Task: estimate the r²SCAN result for Ru5 Ta3 [Cmmm].
Answer: bandgap calculated with spin–orbit coupling (SOC) 0.00 eV

Q: What does HSE give for Sc1 Te2 [Cmcm]?
A: The bandgap calculated with spin–orbit coupling (SOC) is 0.00 eV.

Task: estimate the r²SCAN result for Al1 Ir2 Mg1 [Fm-3m].
Answer: bandgap calculated with spin–orbit coupling (SOC) 0.00 eV

Task: estimate the HSE result for Bi1 Li4 S8 Sc3 [R-3m].
Answer: bandgap calculated with spin–orbit coupling (SOC) 2.31 eV

Task: estimate the r²SCAN result for Bi1 O6 Rh1 Sr1 [P-31c].
Answer: bandgap calculated with spin–orbit coupling (SOC) 0.00 eV

Task: estimate the r²SCAN result for BaCa2Au6 [Immm].
Answer: bandgap calculated with spin–orbit coupling (SOC) 0.00 eV

Task: estimate the r²SCAN result for Y3RhPt2ZnSn2 [Amm2].
Answer: bandgap calculated with spin–orbit coupling (SOC) 0.00 eV

Task: estimate the r²SCAN+rVV10 result for Ba2 Bi5 Ge1 [I4mm].
Answer: bandgap calculated with spin–orbit coupling (SOC) 0.00 eV

Q: What does r²SCAN give for Ba2AgAu3In4 [P-4m2]?
A: The bandgap calculated with spin–orbit coupling (SOC) is 0.00 eV.

Q: What does HSE give for Ba3Zn2Sb2As2 [C2/m]?
A: The bandgap calculated with spin–orbit coupling (SOC) is 0.00 eV.

Task: estimate the r²SCAN+U result for CoRh2IrO8 [P2/m].
Answer: bandgap calculated with spin–orbit coupling (SOC) 0.00 eV

Q: What does r²SCAN+rVV10 give for Na3 Np2 Te6 Tl1 [C2/m]?
A: The bandgap calculated with spin–orbit coupling (SOC) is 0.13 eV.

Q: What does r²SCAN give for Ni5PdTe8 [F-43m]?
A: The bandgap calculated with spin–orbit coupling (SOC) is 0.00 eV.

Q: What does r²SCAN give for YMg14Bi [Amm2]?
A: The bandgap calculated with spin–orbit coupling (SOC) is 0.00 eV.

Task: estimate the r²SCAN result for Sc4Sb2TeSe [P2/m].
Answer: bandgap calculated with spin–orbit coupling (SOC) 0.00 eV

Q: What does r²SCAN+rVV10 give for FrCoAmS3 [Cmcm]?
A: The bandgap calculated with spin–orbit coupling (SOC) is 0.00 eV.